rhombohedral Au$_{2}$Ga$_{2}$ScZn$_{2}$ (space group R$\bar{3}$m); DFT (r2SCAN); field gradient Vzz (Au): 9.11 ×10²¹ V/m²; field gradient's asymmetry (Au): 0.00
triclinic GaMn$_{2}$O$_{6}$Zn (space group P1); r²SCAN+U; rms displacement along one axis at 298 K (Zn): 0.077 Å; rms displacement along one axis at 298 K (Mn): 0.057 Å; rms displacement along one axis at 298 K (Ga): 0.063 Å; rms displacement along one axis at 298 K (O): 0.071 Å
RuAl(110) in contact with quartz-type SiO$_{2}$(0001); r²SCAN+rVV10; spacing: 3.18 Å
Hf2Ni2Pt (space group P4/mbm); DFT (r2SCAN); field gradient Vzz (Pt): 30.4 ×10²¹ V/m²; field gradient's asymmetry (Pt): 0.00
orthorhombic Au$_{2}$YZr (space group Amm2); DFT (r2SCAN); field gradient Vzz (Zr): 0.17 ×10²¹ V/m²; quadrupole coupling size (Zr): 0.718 MHz; highest NQR line (Zr): 0.194 MHz
tetragonal NbNi$_{14}$Zn (space group P4/mmm); r²SCAN + SOC; magnetic anisotropy constant: 0.43 MJ/m³; magnetic anisotropy energy: 0.040 meV per magnetic atom; magnetic anisotropy field: 2.3 T; magnetic hardness parameter: 1.59; bound on the energy product: 43 kJ/m³
MgIn/Ge(100) interface; r²SCAN with HSE06 band edges (remark: this method failed its lab check); hole barrier: 0.22 eV
Sc2Co3Ir (space group R-3m); DFT (r2SCAN); field gradient Vzz (Ir): -29.9 ×10²¹ V/m²; field gradient's asymmetry (Ir): 0.00; quadrupole coupling size (Ir): 589 MHz; highest NQR line (Ir): 295 MHz
orthorhombic CoC$_{2}$N$_{4}$H$_{2}$ (space group Pnnm); DFT (r2SCAN); Curie temperature: 29 K; spin wave stiffness: 21 meV Å²; exchange stiffness: 0.28 pJ/m
monoclinic CoMnP$_{2}$ (space group P2$_{1}$/m); r²SCAN + SOC; orbital moments (spins along b, Mn): 0.012 μB; orbital moments (spins along [−0.08 0 1], Mn): 0.012 μB; orbital moments (spins along [−0.08 0 1], Co): 0.003 μB
tetragonal Au$_{2}$Ba$_{3}$In (space group P4/mmm), gold-197 Mössbauer spectra; DFT (r2SCAN); quadrupole splitting (Au): -0.07 mm/s; field gradient Vzz (Au): -0.68 ×10²¹ V/m²; field gradient's asymmetry (Au): 0.00
monoclinic C$_{4}$Cl$_{2}$F$_{6}$N$_{4}$PS$_{4}$ (space group C2/c); r²SCAN+rVV10; nearest neighbours (C–N): 1.30 Å; nearest neighbours (N–N): 1.32 Å; nearest neighbours (N–S): 1.61 Å; nearest neighbours (P–F): 1.61 Å; nearest neighbours (C–Cl): 1.70 Å; nearest neighbours (C–S): 1.73 Å
triclinic FO$_{5}$V$_{3}$ (space group P$\bar{1}$); r²SCAN+U shifted to the HSE06 gap; onset of direct absorption at 10 per μm: 1.39 eV
Cs2UO2(P2O7) (space group Pmmn), V on U's site, in the growth that favours it most; r²SCAN with HSE06 band edges; formation energy with Fermi level in mid gap: 1.87 eV
rhombohedral Ca$_{3}$Cu$_{2}$Ni$_{7}$ (space group R$\bar{3}$m); r²SCAN + SOC; magnetic anisotropy constant: -0.062 MJ/m³; magnetic anisotropy energy: -0.0095 meV per magnetic atom
monoclinic AuGa$_{2}$Sr$_{2}$ (space group C2/m); DFT (r2SCAN); field gradient Vzz (Au): 36.2 ×10²¹ V/m²; field gradient's asymmetry (Au): 0.31; quadrupole coupling size (Au): 479 MHz; highest NQR line (Au): 243 MHz
La2AuGa7 (space group P4mm), 197Au Mössbauer spectrum; DFT (r2SCAN); quadrupole splitting (Au): -0.12 mm/s; field gradient Vzz (Au): -1.13 ×10²¹ V/m²; field gradient's asymmetry (Au): 0.00
rhombohedral AlFe$_{8}$Zr$_{3}$ (space group R3m); r²SCAN + SOC; orbital moments (spins along c, Al): -0.003 μB; orbital moments (spins along a, Al): -0.003 μB
MnCo4Ge6 (space group I-42m); r²SCAN + SOC; orbital moments (spins along c, Mn): 0.010 μB; orbital moments (spins along a, Mn): 0.010 μB
triclinic Mn$_{2}$Se$_{4}$W (space group P1); DFT (r2SCAN); rms displacement at 298 K (Se, a): 0.098 Å; rms displacement at 298 K (Se, b): 0.098 Å; rms displacement at 298 K (Se, c): 0.097 Å
LiPd(0001)/GaF$_{3}$(0001) junction; r²SCAN+rVV10; interface dipole: -2.25 eV
monoclinic Ba$_{3}$P$_{4}$Si$_{2}$ (space group C2/c); HSE06 + SOC; undoped Seebeck coefficient (third, 600 K): -29 μV/K
LaIrSbO (space group P4/nmm); DFT (r2SCAN); field gradient Vzz (Ir): 5.38 ×10²¹ V/m²; field gradient's asymmetry (Ir): 0.00
tetragonal NbTi$_{2}$ (space group I4/mmm); DFT (r2SCAN); Curie Weiss temperature: 260 K; fastest magnon speed: 97 km/s
tetragonal B$_{2}$CCeIr$_{2}$ (space group I4/mmm), iridium-193 Mössbauer spectra; DFT (r2SCAN); quadrupole splitting (Ir): 7.33 mm/s; field gradient Vzz (Ir): 47.5 ×10²¹ V/m²; field gradient's asymmetry (Ir): 0.01
α-quartz GeO$_{2}$, Sb$_{\mathrm{Ge}}$, in the growth that favours it most; r²SCAN with HSE06 band edges; formation energy with Fermi level at valence band top (charge +1): -1.84 eV; formation energy with Fermi level at valence band top (charge 0): 1.98 eV; formation energy with Fermi level at valence band top (charge -1): 5.92 eV
Au2(Se2O5)(SeO3)2 (space group C2/c); DFT (r2SCAN); electron polaron mass: 3.4 m_e
Y4GeAs2 (space group I-42d); DFT (r2SCAN); Curie temperature: 304 K; mean field temperature: 402 K; Curie Weiss temperature: 402 K
La2Ni3PtSi4 (space group P-4m2); DFT (r2SCAN); field gradient Vzz (Pt): -9.90 ×10²¹ V/m²; field gradient's asymmetry (Pt): 0.00
K3Ce3MgS8 (space group R-3m); hybrid DFT (HSE06); sizes of the largest moments within atomic spheres (Ce): 0.98 μB
RbMnH2Cl8 (space group P-1); r²SCAN+U+rVV10; formation energy: -0.9 eV/atom
trigonal BaGe$_{4}$O$_{9}$ (space group P321), Al$_{\mathrm{Ge}}$, site 1a at 0 0 0, in the growth that favours it most; r²SCAN with HSE06 band edges; formation energy with Fermi level in mid gap: 0.68 eV